DFT results

When Ni3(PO4)2 (Cmce) is calculated with r²SCAN+U, the mean voltage with Li down to 1.5 V is 2.77 V, the capacity for Li down to 1.5 V is 439 mAh/g, the change of volume with Li down to 1.5 V is 47 % and the share of the capacity that fully reducing Ni could supply is 100 %.
When Na1 O6 Ru1 Sr1 Ti1 (No. 216) is calculated with DFT-r2SCAN, the volume is 11.6 Å³/atom.
When Be16 C10 Ta3 (No. 123) is calculated with DFT-r2SCAN, the shear modulus is 211 GPa and the Young's modulus is 485 GPa.
When Sb2 V1 (No. 140) is calculated with DFT-r2SCAN, the net moment is 0.00 μB/atom.
When O5 Sr2 Te1 (No. 62) (spin polarization neglected) is calculated with DFT-r2SCAN, the energy of formation is -2.32 eV/atom.
We ran r²SCAN+rVV10 on BiCu4O3 (P2/c) (no spin) and found that its volume is 13.1 Å³/atom.
We ran r²SCAN+U+rVV10 on Bi2Mg2O5 (Cmce) (no spin) and found that its calculated least direct gap is 3.21 eV.
When In3 Mo1 O6 (No. 206) is calculated with r²SCAN+U, the volume is 12.9 Å³/atom.